hydroxylated ($\bar{1}$11) face of monoclinic-phase ZrO$_2$ bearing 4.5 bridging OH groups per square nanometer, surface O atom (bonded to 3 Zr, and to Cl of the adsorbate; 0.9 Å below the adsorbate-free surface's top heavy atom) beside intact adsorbed ClF3, 0.75 nm⁻² coverage / r2SCAN ΔSCF on r2SCAN+rVV10 geometries (remark: its lab check passed, but had no case like this; at best metastable, as a reacted form is lower) / O 1s core-level binding energy (CLBE, from the surface's pre-adsorption vacuum level, aligned to one measured peak) 535.25 eV / O 1s BE shift from the substrate signal 0.59 eV / O 1s CLS in the initial-state approximation, relative to the substrate peak 0.84 eV / final-state relaxation term in BE(O 1s) − BE(substrate O 1s) -0.25 eV